Computed values

| crystal | space group | system | method | remark | result | measured |
|---|---|---|---|---|---|---|
| Ag3 Rb1 Se2 | P-3m1 | - | HSEsol | - | calculated smallest direct band-gap energy E_g,dir 2.80 eV; mass density 5.05 g/cm3; energy relative to the most stable decomposition products 35 meV atom⁻¹ | - |
| Ag1 Cl3 Mn1 | Cmc2_1 | - | r2SCAN+rVV10 | - | net spin moment 0.0 Bohr magnetons per atom | - |
| Ba2 Br1 N1 | R-3m | - | r2SCAN+rVV10 | - | mass density 5.32 g/cm3; cohesive energy (E_coh) 4.18 eV/atom | - |
| Cd4 Cs1 P3 | P4/mmm | - | r²SCAN | - | formation energy from the elements -0.3 eV/atom | - |
| Bi2 Mn2 Ni3 O12 | R3 | - | r²SCAN | - | cell volume per atom 11 Å³ per atom | - |
| C5H8O4Se2 | P1 | - | r2SCAN+D4 | - | net spin moment 0.0 Bohr magnetons per atom | - |
| Cl6 Lu4 S3 | P1 | - | GGA-PBE | - | net spin moment 0.0 Bohr magnetons per atom | - |
| NaLi5F6 | P-3m1 | - | HSE | - | net spin moment 0.0 Bohr magnetons per atom | - |
| K1 La1 Mo1 Nb1 O6 | C2/m | - | HSE | - | formation energy from the elements -2.7 eV/atom | - |
| Ba3 O7 Ru1 Zr1 | I4mm | - | r²SCAN | the magnetic order is undecided | net spin moment 0.2 Bohr magnetons per atom | - |
| F6 K2 Lu1 Na1 | I4/m | - | HSE | - | formation energy from the elements -3.4 eV/atom | - |
| full-Heusler Fe2TiSb | - | - | r²SCAN | - | net spin moment 0.0 Bohr magnetons per atom | - |
| TiCrAs2 | P-3m1 | - | r²SCAN | - | formation energy from the elements -0.7 eV/atom | - |
| KVO3·H2O | Pnma | - | G0W0 with the Bethe-Salpeter equation (from r2SCAN) | - | calculated G0W0+BSE optical gap 3.16 eV; G0W0-BSE energy of the first direct exciton 3.24 eV; calculated exciton binding energy E_b accounted for in the optical band gap 2.46 eV | - |
| Cd1 Lu2 Ru3 | P6_3/mmc | - | r²SCAN | - | cell volume per atom 18 Å³ per atom | - |
| Cl2 Cr1 | Pnnm | - | r2SCAN+rVV10 | - | mass density 3.07 g/cm3; energy relative to the most stable decomposition products -32 meV atom⁻¹; cohesive energy (E_coh) 3.57 eV/atom | density = 2878 kg/m³ (298 K), cohesive energy = 3.58 eV per atom (heats of formation) |
| O3 P1 V1 | P-31c | - | r2SCAN+U | - | calculated smallest direct band-gap energy E_g,dir 2.85 eV | - |
| Fe3 Li8 N6 | Ibam | - | r²SCAN | - | mass density 3.17 g/cm3; cohesive energy (E_coh) 3.75 eV/atom; D(E_F) 0.062 per eV per atom | - |
| NiPdPt2S4 | Cmmm | - | r2SCAN+rVV10 | - | formation energy from the elements -0.5 eV/atom | - |
| BaAl2Te4 | I422 | - | HSEsol | - | calculated bandgap 2.2 eV | - |
| Cs2 Sr9 Te9 | I4/mmm | spin polarisation off | r2SCAN+rVV10 | - | cell volume per atom 43 Å³ per atom | - |
| Br7 K5 Rb2 | Immm | - | r²SCAN | - | formation energy from the elements -2.0 eV/atom | - |
| Co1 Ge1 N2 | Pna2_1 | - | r²SCAN | - | formation energy from the elements -0.1 eV/atom | - |
| F1 O1 V1 | Pmmn | - | r2SCAN+rVV10 | - | mass density 4.44 g/cm3; cohesive energy (E_coh) 5.81 eV/atom | F1 O1 V1 (rutile, P42/mnm): density = 4.41 g/cm³ (X-ray density, X-ray cell) |
| Li4Mg3O5 | R-3m | - | r²SCAN | - | cell volume per atom 9 Å³ per atom | - |
| Lu3 N1 Sn1 | Pm-3m | - | GGA-PBE | - | net spin moment 0.0 Bohr magnetons per atom | - |
| Co4 Ge4 V5 | P-43m | - | r²SCAN | - | formation energy from the elements -0.3 eV/atom | - |
| Er3Pd2Al3Si | P-62m | - | GGA-PBE | - | cell volume per atom 20 Å³ per atom | - |
| Cl6 O7 Si5 | C2 | - | r²SCAN | - | formation energy from the elements -2.4 eV/atom | - |
| Cr1 Ge1 Li1 O4 | Pnma | - | r2SCAN+U | - | largest atomic magnetic moment 2.45 μ_B; saturation magnetic polarisation J_s 0.00 T; energetic preference for ferromagnetism over the lowest-lying alternative ordering -1 meV per magnetic atom | - |
| BaTiF6 | Fm-3m | - | HSE | - | net spin moment 0.0 Bohr magnetons per atom | - |
| NaGe2VO6 | C2/c | - | a test of r2SCAN+U's magnetic order (no splitting calculated) | - | average altermagnetic spin splitting (HSE06) 0.000 eV | - |